Simulation summary

According to optB88-vdW//r2SCAN+rVV10, the reaction Mo(PhEt)2 → C16H19Mo* + H* (by C-H scission; Mo(PhEt)2 = bis(ethylbenzene)molybdenum) at a full inhibitor layer of (dimethylamino)trimethylsilane (bound by SiMe3(NMe2) → SiC5H14N* + ½ H2; 2.0 per nm²) on Mo (110), bare (cell footprint 1.54 nm²) (remark: not checked against measurements; a structure isn't fully relaxed) has a reaction energy to the adsorbed products, relative to the separated reactants of -0.73 eV.
According to r2SCAN+rVV10//rev-vdW-DF2, the reaction dmbd* + O* → CH3C(CH)C(CH2)CH3* + OH* on Ru(10-15) (dmbd: 2,3-dimethylbutadiene) (remark: not checked against measurements) has a ΔE of reaction with adsorbates at infinite separation of 0.53 eV.